Simulation summary

| Crystal | Space group | System | Method | Remark | Result |
|---|---|---|---|---|---|
| InGaZnO4 (R3m) with Hf on 11.1% of the Zn sites (1.4×10²¹ cm⁻³) | - | crystal with Ga and Zn in separate layers, periodic array of neutral dopants, at the undoped r2SCAN lattice, no spin-orbit coupling | HSE06 on r2SCAN geometries | not checked against measurements | electron–dopant scattering potential (rms matrix element × cell volume) for states 0.73 Å⁻¹ apart and 1.51 eV from the band edge 17 eV Å³ |
| the reaction IrH* → Ir* + H* on Si-terminated IrSi(011) (axes b < a < c) | - | - | optB88-vdW//rev-vdW-DF2 | this method puts whole depositions too far uphill | energy change of the surface reaction, each species adsorbed on its own 0.22 eV |
| reaction between Al(CH₃)₂ and Ni(tmeda)Cl₂ giving Al(CH₃)₂Cl and Ni(tmeda)Cl on the Al/Ni-terminated (110) facet of NiAl (all species adsorbed) | - | tmeda: tetramethylethylenediamine | rev-vdW-DF2 | this method missed its lab check; only an estimate, as no saddle converged; further bonds break past the saddle | energy barrier measured from the isolated adsorbed reactants 0.03 eV |
| reaction TaCl* + H* → Ta* + HCl* on N-terminated ε-TaN(10-11) | - | - | optB88-vdW//rev-vdW-DF2 | the same calculation in rev-vdW-DF2 missed its lab check; freeing the products takes more than this barrier; only an estimate, as no saddle converged; a reactant or product has no intact minimum | energy barrier measured from the isolated adsorbed reactants 3.66 eV |
| Ge | Fd3̄m, no. 227 | uniaxial tension along [111] superimposed on a constant hydrostatic pressure of 8 GPa, other stress components relaxed, stress and strain relative to the hydrostatic state | r2SCAN | - | frequency of the softest non-translational phonon mode in a small supercell under 17.5% tensile strain (negative values denote imaginary modes) 1.94 THz |
| low-density amorphous InGaZnO₄ (4.75 g/cm³) | - | O atom (bonded to 1 In, 1 Ga and 1 Zn; 3.66 Å from the defect) at interstitial H (charge -1; as a hydroxyl; nearest metals Ga at 2.3 Å, In at 2.6 Å, Zn at 3.0 Å, Ga at 3.1 Å and In at 3.1 Å) | r2SCAN | not checked against measurements; a learned potential made the glass; metals trap two of the electrons, and in HSE06 such forms are almost never as stable as charge +1; without the cell's charged background, about 0.2 eV higher per unit of positive charge; with the core hole its sign may differ | O 1s binding energy shift without final-state effects, relative to the O average in the defect-free film -0.03 eV; O 1s binding energy shift without final-state effects, relative to the same atom in the absence of the defect -0.13 eV |
| amorphous HfO₂ with 6.7 F/nm² | - | reaction Hf* + 4 F* + 3 C2H6(g) → Hf vacancy + HfF(C2H5)3(g) + 3 HF(g) at a top Hf atom (originally bonded to 5 F and 1 O), A = 1.19 nm² per surface cell | r2SCAN+rVV10 | this method missed its lab check on which materials etch; one patch of a glass that a learned potential made; the surface is metastable, as it has a lower form | net reaction energy per atom removed 11.78 eV |
| amorphous SiO₂ with 4.1 OH per 100 Å² of surface | - | reaction O-H* + HBpin → O-B(pin)* + H2 (HBpin = pinacolborane), slab cell with a surface area of 1.45 nm² | r2SCAN+rVV10 | one patch of a glass that a learned potential made; the slab has a lower form | Bader charge of the reacting B atom at the transition state 2.33 e |
| InGaZnO₄:Sn (R3m) at a doping concentration of 4.9×10²⁰ cm⁻³ (4% of In replaced) | - | layered Ga/Zn ordering, periodically repeated neutral impurities, r2SCAN lattice of the pure host crystal, spin-orbit coupling not included | TASK on r2SCAN geometries | not checked against measurements | height of the Fermi level above the conduction band bottom for rigid-band doping of the pure crystal to the same free-electron density 0.714 eV; Fermi-level density of states N(E_F) for the same number of electrons in rigid host bands 1.2e+21 per eV per cm³ |
| Y5Si3 | P63/mcm | r2SCAN structure | r2SCAN | - | ρ₀λ product along a (constant mean free path approximation) 47.2 ×10⁻¹⁶ Ω m²; ρλ along the c axis at constant λ 33.6 ×10⁻¹⁶ Ω m²; resistivity scaling figure of merit ρλ (constant-λ approximation, from orientation-averaged σ) 41.6 ×10⁻¹⁶ Ω m² |
| Ta₂Si | I4/mcm, no. 140 | Si interstitial (Siᵢ) | r2SCAN + transition-state theory with r2SCAN vibrations | this method missed its lab check on diffusion in compounds; a lower path may exist | base-10 logarithm of the point-defect diffusivity (cm²/s) at 300 °C for migration within the basal plane -20.4 |
| isolated neutral Sc–Xe diatomic system | - | for the lowest-energy unrestricted determinant found | scalar-relativistic Hartree-Fock | unlike r2SCAN's | net unpaired electron count at an internuclear distance of 1 Å 5; net unpaired electron count at an internuclear distance of 1.5 Å 3 |
| the gas-phase reaction TiCl3(NEtMe) → TiCl3 + NEtMe | - | - | CCSD(T)//PBE0-D3(BJ) | not checked against measurements | ΔH_diss(298 K) of the bond 323.5 kJ mol⁻¹ |
| beta-Si₃N₄ | - | Sr at the Si position (Sr_Si), at the chemical-potential limit giving the lowest formation energy, Δμ(Sr) = -2.23 eV, Δμ(Si) = -1.6 eV (elemental references) | r2SCAN with HSE06 band edges + a polaron self-interaction correction | not converged with the cell's size; not checked against measurements | energy of formation for net charge -1 with the electron chemical potential at the VBM 8.35 eV |
| β-Ga2O3 | C2/m | Mg on Ga's site, octahedral Ga site, charge -1, no free-carrier scattering, 1e20 defects/cm³, axes b < c < a | HSE06 (partly with r2SCAN force constants) + T-matrix and Boltzmann transport | the same calculation in r2SCAN missed its lab check on dopants that give free carriers; the defect's scattering is probably a little low | lattice thermal conductivity κ_lat in the [100] direction at room temperature 11.9 W m-1 K-1; lattice thermal conductivity along the b axis at room temperature 18.9 W m-1 K-1; κ_ph (⊥ ab, T = 300 K) 16.0 W m-1 K-1 |
| rutile SnO2 | P42/mnm | N on O's site, charge +1, spin 1, about Cs symmetry, nucleus: Sn with 6 O at 2.05 to 2.11 Å, 4.96 Å from the atom with the most spin, mean of 2 alike | r2SCAN on HSE06 geometries | this charge is never the stable one; the isotropic part lacks core polarization | a_iso(¹¹⁹Sn) 18.4 MHz; anisotropic ¹¹⁹Sn hyperfine coupling constant b (A∥ = a + 2b) -0.83 MHz |
| pristine TiN(100) | - | dicarbonyl(methylcyclopentadienyl)(nitrosyl)molybdenum adsorbed on a full inhibitor layer of acetic acid (bound by AcOH → C2H3O2* + ½ H2; 5.6 per nm²), 1.78 nm² supercell, gas pressure 10 Pa | transition-state theory on rev-vdW-DF2//r2SCAN+rVV10 | not checked against measurements; its electronic state is in doubt; with estimated vibrations | log10(equilibrium coverage) of the molecularly adsorbed species at 250 °C, as a fraction of sites and with reactions neglected -10.9 |
| TiCpCl2 adsorbed on Al-terminated γ-TiAl(110) | - | - | rev-vdW-DF2 | - | shortest Ti–Al bond length between adsorbate and surface 2.97 Å; shortest bond from adsorbate Ti to surface Ti 2.98 Å; shortest Cl–Al bond length between adsorbate and surface 2.30 Å; length of the longest Ti-C bond within the adsorbed species 2.42 Å; longest C-C bond length in the adsorbate 1.42 Å; d(Ti–Cl) in the adsorbate 2.53 Å |
| 3C-SiC | F-43m | Co on C's site, charge +1, Co relaxed off the site, like an interstitial beside a vacancy, no free-carrier scattering, 1e20 defects/cm³ | r2SCAN + T-matrix and Boltzmann transport | this method missed its lab check on dopants that give free carriers; the defect's scattering is probably a little low; may not be converged in the phonon mesh | lattice thermal conductivity at room temperature with a boundary scattering length of 20 nm 26.7 W m-1 K-1; lattice thermal conductivity at room temperature with a boundary scattering length of 100 nm 52.0 W m-1 K-1; lattice thermal conductivity at room temperature with a boundary scattering length of 1000 nm 78.8 W m-1 K-1 |
| the reaction Al(CH3)F2* → Al(CH3)F* + F* on Al-terminated Al3Ta(110) | - | - | RPBE//rev-vdW-DF2 | this method puts whole depositions too far uphill | energy change of the surface reaction, each species adsorbed on its own 0.67 eV |
| CH₂C(O)NC* → CH₂CO* + CN* on Ni(111) | - | - | rev-vdW-DF2 | this method missed its lab check | forward activation barrier from the adsorbed reactant 0.55 eV |
| Al₂SiO₅-covered GaN(0001) | - | mean line of the regular O atoms inside the amorphous Al2SiO5 in a stack | PBEsol ΔSCF on HSE06 geometries | one small model of the interface | energy separation between the O 1s core level and the GaN VBM, after calibration to one experimental XPS peak 530.48 eV |
| gaseous SnMe(CF3) | - | name: methyl(trifluoromethyl)tin | ωB97M-V without VV10//ωB97X-D3(BJ) | not checked against measurements | mean electronic polarisability at zero frequency 10.8 Å^3 |
| the reaction NH* → H* + N* on Ru(10-11) | - | - | rev-vdW-DF2 | not checked against measurements | energy change of the surface reaction, each species adsorbed on its own -0.03 eV |